According to detailed balance with unit sticking on r2SCAN+rVV10//rev-vdW-DF2, Hacac adsorbed on Al/Rh-terminated RhAl(110) (Hacac: acetylacetone (enol)) (remark: the same calculation in rev-vdW-DF2 missed its lab check on binding energies) has a log₁₀ of the desorption rate coefficient in s⁻¹ at 200 °C of 5.2, a log₁₀ of the desorption rate coefficient in s⁻¹ at 300 °C of 7.8 and a log₁₀ of the desorption rate coefficient in s⁻¹ at 400 °C of 9.5.
At the ωB97M-V//ωB97X-D3(BJ) level, the gas-phase DEA pathway of Ir(SiH3)(CO) with Ir(SiH3)⁻ as the ionic fragment and CO as the neutral fragment (remark: not checked against measurements) shows a thermochemical threshold at 0 K of 0.39 eV.
According to RPBE//rev-vdW-DF2, the reaction cyclo[CH2CH2CHCHCH]* → CpH* + H* on W(110) has a barrier height from the adsorbed reactant to the transition state of 0.20 eV.
At the RPBE//r2SCAN+rVV10 level, the reaction NH3(g) → N(surface) + 3/2 H2(g) on Mo(110) slab, initially bare, with N surface coverage of 14.3 atoms per square nanometre (0.84 nm² supercell) (remark: r2SCAN+rVV10 missed its lab check; a rebuilt layer, which a real surface needn't reach) shows an integral reaction energy at this coverage, averaged from zero coverage of -0.07 eV.
At the r2SCAN+rVV10 level, the reaction HfCl4 → HfCl3* + Cl* at a full inhibitor layer of pivalic acid (bound by tBuCOOH → C5H9O2* + ½ H2; 3.8 per nm²), less one molecule per cell, on bare Ru(0001) slab (surface cell area 1.57 nm²) (remark: the inhibitors move aside, over an unknown barrier) shows a TS bond length of the reacting Hf–Cl pair of 3.14 angstrom, a TS bond length of the reacting Hf–Ru pair of 2.50 angstrom and a TS bond length of the reacting Cl–Ru pair of 2.55 angstrom.
According to RPBE//rev-vdW-DF2, the reaction Cu(acac)2* → Cu(acac)* + acac* on Al-terminated θ-CuAl2(001) precovered with 10.9 O per nm² (1.83 nm² cell, acac: acetylacetonate) (remark: the layer has a lower arrangement that the search missed; the surface itself rearranges; counts from the reactant's rearranged layer; the top may be too high, as its layer is in a higher form than the reactant's; only an estimate, as no saddle converged; it binds differently on the clean surface; the clean surface's cell may differ in width; the clean surface's value is doubtful; further bonds break past the saddle) has a change in transition-state energy from the clean surface, with both energies relative to the gas of 1.25 eV.
According to HSE06, an O vacancy with added Cl near the interface of amorphous SiO2 on amorphous InGaZnO4 (0.7 Å into the amorphous InGaZnO4 from interface 2) (remark: one site in one model) has a net spin polarization N↑ − N↓ in charge state +1 of 0.00 μB, a Cl–Si bond length, the shortest bond of the Cl atom, in charge state +1 of 2.111 angstrom and an intrinsic atomic orbital charge, Cl atom, q = +1 of -0.20 e.
According to r2SCAN+rVV10, Mo_5 cluster on monolayer WS2 (most stable flat-lying geometry) has a r_min(Mo-Mo) within the cluster of 2.06 angstrom, a min. distance to a surface sulfur atom of 2.42 angstrom, a Q_Bader of the cluster of 1.15 e, a net Hirshfeld spin moment of the cluster of 0.0 μB and an E_adh, frozen free-cluster reference (positive = bound) of 4.15 eV.
At the DD-PBE0 level, O-site N in amorphous In-Ga mixed oxide ([In]:[Ga] = 1:2) (at an O site originally bonded to Ga at 1.79 Å, Ga at 1.83 Å) (remark: a learned potential made the glass; not checked against measurements, and a related check on crystals missed; a single hole may be bound too weakly; one site in one model) shows a (0/+1) donor level below the conduction band of 1.21 eV, a (−1/0) acceptor level below the conduction band of 1.42 eV, a (0/+1) donor level above the valence band of 2.85 eV and a (−1/0) acceptor level above the valence band of 2.64 eV.
According to r2SCAN, Co substituting for Si at the coincidence interface of B20 CoSi(001) with bcc Ta(110) (substituting on the most open Si site, one antisite atom per 1.15 nm², matched at 6:15 surface cells, rotated by 1°, Ta strained by 2.7% and -3.2%) (remark: not checked against measurements; an idealized interface, with no sites tried inside the Ta; a lower structure may exist; the host has moments that may be an artifact; the interface was relaxed in a higher electronic state) has an E_seg relative to a substitutional site in bulk CoSi (negative if bound) of -0.90 eV.
According to HSE06 on r2SCAN geometries, a Ga atom (bonded to 4 O at 1.80 to 1.86 Å) in amorphous In-Ga oxide (In:Ga = 1:1) (defect-free, quenched sample 1) (remark: such values missed their lab check; a learned potential made the glass) has a gallium-71 quadrupolar coupling C_Q of -22.2 MHz.
According to optB88-vdW//rev-vdW-DF2, Co(EtCp) adsorbed on Si-terminated CoSi2(111) precovered with 16.1 Si per nm² (supercell area of 1.49 nm²) (remark: the same calculation in rev-vdW-DF2 missed its lab check on clean surfaces; the clean surface's cell may differ in width) has a shift in adsorption energy vs. the clean surface (positive if weaker) of 0.31 eV.
At the scalar-relativistic Hartree-Fock level, an isolated Te⁰–Ir⁰ atom pair (lowest potential curve found, separated-atom asymptote set to zero) (remark: not checked against measurements) shows an E_int at R = 0.4 Å of 8615.4 eV, an E_int at R = 0.45 Å of 5993.2 eV, an E_int at R = 0.5 Å of 4315.9 eV, an E_int at R = 0.6 Å of 2404.5 eV, an E_int at R = 0.7 Å of 1390.4 eV and an E_int at R = 0.8 Å of 827.0 eV.
At the HSE06 (relaxed in HSE06) level, N on O's site in amorphous In2O3 (remark: a learned potential made the glass; not checked against measurements, and a related check on crystals missed; the sites that gave a value needn't be typical) shows a standard deviation over sites of the reaction energy for filling the O vacancy from ½N2 (charge +2 when empty, -1 when filled, Fermi level at the CBM) of 0.73 eV.
According to a mean-field microkinetic model on r2SCAN+rVV10//rev-vdW-DF2 (worse than guessing on published processes), thermal ALD of NbSi2 on its own Si-terminated (10-12) face with Nb(N(CH3)2)5 in the first half-cycle and SiH3CH3 in the second (doses: 10 Pa for 2 s then 100 Pa for 10 s, with 5 s purges) (remark: this model missed its lab check; growth from the precursor alone may be false; the model has no sink for the precursor's carbon, so any that stays limits growth; saturation is unsure, as dense layers rebuild the surface; no growth of NbSi2, with solid Si3N4 favoured; that may be false, as this functional puts deposition too far uphill) has a net Nb GPC at 100 °C of 0.00 atoms/nm² and a net Si GPC at 100 °C of 0.00 atoms/nm².
According to r2SCAN+rVV10, the reaction [C4H9O3P]H* + MoCl5 → [C4H9O3P]MoCl4* + HCl at a full inhibitor layer of butylphosphonic acid (bound by BuPO3H2 + H* → PC4H10O3* + H2; 5.1 per nm²), less one molecule per cell, on 2×1-reconstructed Si(100) with both atoms of each dimer terminated by one H apiece (surface cell area 1.18 nm²) (remark: not checked against measurements) has a reaction energy from the separated reactants to the separated products of 0.29 eV.
According to HSE06 on r2SCAN geometries, a Zn atom (bonded to 4 O; 2.55 Å from the defect) at interstitial H (charge +1; as a hydroxyl; nearest metals Zn at 2.4 Å, Zn at 2.6 Å, Zn at 2.6 Å, In at 2.7 Å and In at 2.8 Å) in amorphous In-Zn oxide (In:Zn = 1:2) (remark: such values missed their lab check; a learned potential made the glass) has a QCC C_Q for Zn-67 of 15.3 MHz.
According to transition-state theory on rev-vdW-DF2//r2SCAN+rVV10, the reaction Cl* + H2 → H* + HCl on Cu(100), with half a layer of Cl in fourfold hollows (c(2×2)) (1.01 nm² slab cell, gas phase at 10 Pa) (remark: not checked against measurements) has an Arrhenius activation energy of the gaseous product's desorption step, 250 °C of 0.07 eV and a log10 of the first-order rate constant for desorption of the gaseous product in s⁻¹ at 250 °C of 12.1.
At the ωB97M-V//ωB97X-D3(BJ) level, dissociative ionization of gas-phase PO2(OH) by electron impact to give PO(OH)⁺ + O + 2e⁻ (remark: not checked against measurements) shows a thermochemical threshold at 0 K of 15.82 eV.
According to LAK ΔSCF on r2SCAN geometries, a Ga atom (neighbours O at 1.81, 1.84, 1.84 and 1.88 Å; nearest metal Zn at 3.08 Å) in a-In–Ga–Zn–O with cation ratio In:Ga:Zn = 1:3:2 (pristine, quenched model 7) (remark: not checked against measurements; a learned potential made the glass) has an EB(Ga 2p) − ⟨EB(Ga 2p, defect-free film)⟩ of 0.05 eV.
According to r2SCAN, platinum at the titanium position in titanium disilicide (TiSi2) [Fddd] (axes labelled so that c > b > a) (remark: not checked against measurements) has a defect formation energy relative to the lowest-energy Pt site at the Ti-rich limit where a native defect becomes spontaneous of 1.38 eV, a defect formation energy relative to the lowest-energy Pt site at the Si-rich limit where a native defect becomes spontaneous of 0.00 eV and a defect formation energy relative to the lowest-energy Pt site, with chemical potentials halfway between their extremes of 0.00 eV.
At the B2GP-PLYP-D3(BJ)//ωB97X-D3(BJ) level, the gas-phase dissociative ionization e⁻ + ZrCl3(NHtBu) → ZrCl3 + NHtBu⁺ (rearranged) + 2 e⁻ (remark: not checked against measurements) shows a thermochemical threshold at 0 K of 9.22 eV.
According to ωB97M-V/SMD//B3LYP-D4, hydrolytic cleavage of the tungsten–oxygen bond of the WO3 model compound WO2(OH)-OWO2OH facilitated by aqueous NH3 (hydrolysis in 1 M etchant with 3 extra explicit solvent waters) (remark: this method missed its lab check; the metal has fewer neighbors than in many solids, so may react far more easily than its film; the metal may hold too few waters; ωB97M-V's barriers on metals are below measured ones; forms with a further bridge, which can be much lower, were left out) has a ΔG‡ at 25 °C (maximum rise in G from the reactants or any prior minimum) of 55.1 kJ mol⁻¹ and a decadic logarithm of the Eyring–Polanyi rate per bond in s⁻¹ at 25 °C with etchant at 1 mol dm⁻³ of 3.1.
At the CCSD(T)//ωB97X-D3(BJ) level, Br⁻ formation from gaseous CHClBr2 by electron-induced ion-pair dissociation, leaving CHClBr⁺ (remark: not checked against measurements) shows a thermochemical threshold at 0 K of 7.41 eV.